Computed values

one excess H₂O, molecular or hydrolysed into two hydroxyls, in a-GaZnO (Ga:Zn = 1:2), charge 0, as two hydroxyls, with O bonded to Ga at 1.98 Å, Zn at 2.06 Å, Zn at 2.11 Å, and O bonded to Zn at 2.03 Å, Zn at 2.08 Å, Zn at 2.09 Å | r2SCAN (remark: a learned potential made the glass) | highest local vibrational mode frequency of the defect (harmonic, frozen host) 3715 cm⁻¹ | Bader charge averaged over those O atoms -1.29 e
interstitial O in a-InGaZnO$_{4}$ at a reduced density of 5.53 g/cm³, charge -2, as an oxide ion, with O bonded to Ga at 1.84 Å, In at 2.16 Å, In at 2.27 Å, Zn at 2.32 Å | r2SCAN (remark: a learned potential made the glass) | highest local vibrational mode frequency of the defect (harmonic, frozen host) 597 cm⁻¹ | net charge on that O (Bader partitioning) -1.31 e
O interstitial in amorphous In-Ga-O (In:Ga = 2:1), charge -2, as an oxide ion, with O bonded to Ga at 1.95 Å, In at 2.17 Å, In at 2.48 Å, In at 2.51 Å | r2SCAN (remark: a learned potential made the glass) | highest local vibrational mode frequency of the defect (harmonic, frozen host) 509 cm⁻¹ | net charge on that O (Bader partitioning) -1.30 e
one extra H2O molecule (intact or dissociated into two OH groups) in amorphous In-Ga-Zn-O (In:Ga:Zn = 1:1:2), charge 0, as two hydroxyls, with O bonded to Zn at 2.06 Å, Zn at 2.08 Å, In at 2.18 Å, and O bonded to Ga at 1.90 Å, Zn at 2.07 Å | r2SCAN (remark: a learned potential made the glass) | highest local vibrational mode frequency of the defect (harmonic, frozen host) 3638 cm⁻¹ | Bader charge averaged over those O atoms -1.27 e
interstitial F in amorphous In-Ga-Zn-O with an In:Ga:Zn atomic ratio of 2:2:1, net charge -1, threefold-coordinated fluoride, F–Zn distance 2.00 Å, F–In distances 2.23 and 2.30 Å | r2SCAN (remark: a learned potential made the glass) | highest local vibrational mode frequency of the defect (harmonic, frozen host) 367 cm⁻¹ | net charge on that F (Bader partitioning) -0.80 e
interstitial F in amorphous In-Ga-Zn oxide (In:Ga:Zn = 1:2:1), charge -1, as a fluoride ion, with F bonded to Zn at 1.97 Å, Ga at 1.99 Å, Zn at 2.10 Å | r2SCAN (remark: a learned potential made the glass) | highest local vibrational mode frequency of the defect (harmonic, frozen host) 442 cm⁻¹ | net charge on that F (Bader partitioning) -0.79 e
F on O's site in amorphous In-Ga-Zn oxide (In:Ga:Zn = 2:3:1), charge +1, as a fluoride ion, with F bonded to Ga at 2.18 Å, Ga at 2.25 Å, In at 2.29 Å, In at 2.35 Å | r2SCAN (remark: a learned potential made the glass) | highest local vibrational mode frequency of the defect (harmonic, frozen host) 343 cm⁻¹ | net charge on that F (Bader partitioning) -0.80 e
interstitial O in amorphous In-Zn oxide (In:Zn = 1:5), charge -2, as an oxide ion, with O bonded to Zn at 1.96 Å, Zn at 2.08 Å, In at 2.15 Å, In at 2.19 Å | r2SCAN (remark: a learned potential made the glass) | highest local vibrational mode frequency of the defect (harmonic, frozen host) 525 cm⁻¹ | net charge on that O (Bader partitioning) -1.29 e